Simulation summary

compound & symmetry & system & method & result \\
\hline
orthorhombic FePtNi$_2$ & Pmma & biaxially strained by +1.5% in the (100) plane & PET-OMat-S (machine-learned potential) & elastic strain energy 6.338 meV/atom; average in-plane stress (tensile positive) 5.360 GPa \\
rhombohedral YFe$_3$ & R$\bar{3}$m & uniaxially strained by +1.5% along [0001], zero transverse strain & CHGNet 0.3.0 (machine-learned potential) & elastic strain energy 1.715 meV/atom; σ (uniaxial, tension positive) 2.394 GPa \\
orthorhombic PtNiS$_2$ & Pmmm & biaxially strained by +1.5% in the (001) plane & SevenNet-l3i5 (machine-learned potential) & elastic strain energy 2.992 meV/atom; average in-plane stress (tensile positive) 1.829 GPa \\
In2SeS & P-6m2 & +2% biaxial strain in the (0001) plane & PBE+D3(BJ) & elastic strain energy 4.829 meV/atom; average in-plane stress (tensile positive) 1.531 GPa \\
orthorhombic VTa$_2$NbC$_4$ & Pmm2 & uniaxially strained by -2.25% along [100], zero transverse strain & DFT (PBEsol) & elastic strain energy 10.59 meV/atom; σ (uniaxial, tension positive) -14.38 GPa \\
FeSb2 & I4/mcm & +0.5% uniaxial strain along [001] & MACE-MPA-0 (machine-learned potential) & elastic strain energy 0.137 meV/atom; σ (uniaxial, tension positive) 0.457 GPa \\
orthorhombic PZT 50/50 (Pb$_2$ZrTiO$_6$) & Pmm2 & biaxially strained by -1.5% in the (100) plane & SevenNet-0 (machine-learned potential) & elastic strain energy 3.420 meV/atom; average in-plane stress (tensile positive) -2.768 GPa \\
TiSnSe4 & - & sheet, +2.4% biaxial strain in its plane & PET-OMat-S (machine-learned potential) & elastic strain energy 9.300 meV/atom; avg. in-plane σ$_{2D}$ (tension > 0) 1.445 N/m \\
rhombohedral In$_3$AlO$_6$ & R3 & biaxially strained by +1.2% in the (10$\bar{1}$0) plane & DFT (PBE) & elastic strain energy 2.527 meV/atom; average in-plane stress (tensile positive) 3.046 GPa \\
trigonal Sn$_3$SiSe$_8$ & P$\bar{3}$m1 & (0001) plane strained biaxially by -2.25%, remaining dimensions unchanged & PBE+D3(BJ) & elastic strain energy 12.10 meV/atom; average in-plane stress (tensile positive) -3.597 GPa \\
rhombohedral GeSiN$_2$ & R3m & biaxially strained by +1% in the (0001) plane & DFT-LDA & elastic strain energy 3.529 meV/atom; average in-plane stress (tensile positive) 4.283 GPa \\
Dion–Jacobson layered perovskite CsLaNb$_2$O$_7$ & - & -1% strain applied along the [100] axis & PET-MAD-S 1.6 (machine-learned potential) & elastic strain energy 1.141 meV/atom; σ (uniaxial, tension positive) -2.289 GPa \\
rhombohedral InGaSe$_2$ & R3m & +3.6% strain applied along the [11$\bar{2}$0] axis & PBE+D3(BJ) & elastic strain energy 6.295 meV/atom; σ (uniaxial, tension positive) 2.106 GPa \\
tetragonal BaSrCa$_2$Ti$_4$O$_{12}$ & I4/mmm & biaxially strained by +3% in the (001) plane & rigid-ion Morse (force field) & elastic strain energy 16.31 meV/atom; average in-plane stress (tensile positive) 6.951 GPa \\
orthorhombic TaTiWMo & Pmmn & +3% strain applied along the [100] axis & MACE-MPA-0 (machine-learned potential) & elastic strain energy 11.94 meV/atom; σ (uniaxial, tension positive) 7.713 GPa \\
cubic lanthanum aluminate & - & -3% strain applied along the [110] axis & PBE+D3(BJ) & elastic strain energy 11.65 meV/atom; σ (uniaxial, tension positive) -11.67 GPa \\
trigonal MgCdSSe & P3m1 & biaxially strained by +2.4% in the (10$\bar{1}$0) plane & DFT (PBE) & elastic strain energy 6.484 meV/atom; average in-plane stress (tensile positive) 1.725 GPa \\
NaInO2 & R-3m & +2.4% biaxial strain in the (0001) plane & DFT (PBE) & elastic strain energy 10.89 meV/atom; average in-plane stress (tensile positive) 5.593 GPa \\
monoclinic HfTiSi$_2$O$_8$ & Pm & biaxially strained by -2% in the (001) plane & DFT (PBE) & elastic strain energy 9.301 meV/atom; average in-plane stress (tensile positive) -7.433 GPa \\
monoclinic ZrPtS$_4$ & P2/m & biaxially strained by -3% in the (100) plane & PET-MAD-S 1.6+D3(BJ) (machine-learned potential) & elastic strain energy 16.28 meV/atom; average in-plane stress (tensile positive) -4.333 GPa \\
D0a NbNi$_3$ & - & biaxially strained by +1.2% in the (010) plane & PET-MAD-S 1.6 (machine-learned potential) & elastic strain energy 4.028 meV/atom; average in-plane stress (tensile positive) 4.503 GPa \\
orthorhombic indium oxybromide (InOBr) & Pmmn & +1.5% strain applied along the [010] axis & PBE+D3(BJ) & elastic strain energy 1.205 meV/atom; σ (uniaxial, tension positive) 1.226 GPa \\
monoclinic GeSi$_2$ & Cm & +1% strain applied along the [010] axis & PET-OMAD-S (machine-learned potential) & elastic strain energy 0.792 meV/atom; σ (uniaxial, tension positive) 1.211 GPa \\
hexagonal AlBNP & P$\bar{6}$m2 & -2% strain applied along the [11$\bar{2}$0] axis & CHGNet 0.3.0+D3(BJ) (machine-learned potential) & elastic strain energy 0.682 meV/atom; σ (uniaxial, tension positive) -2.108 GPa \\